c-Si, defect pair of substitutional As and interstitial C, charge 0, spin 1/2, about Cs symmetry, nucleus: Si with 4 Si at 2.32 to 2.36 Å, 3.32 Å from the atom with the most spin, mean of 2 alike by r2SCAN on HSE06 geometries (remark: sensitive to the k-mesh; the isotropic part lacks core polarization) → ²⁹Si isotropic hyperfine coupling constant -30.7 MHz, anisotropic part b of the silicon-29 hyperfine interaction (where A∥ = a + 2b) -4.72 MHz